[r2SCAN meta-GGA] La2Ni8P [Amm2] (remark: the magnetic order is undecided): largest atomic moment = 0.33 μB, magnetisation = 0.00 T, size of the spin polarisation at Fermi level = 0.0 %, lead of parallel spins over the best other order = -1 meV per magnetic atom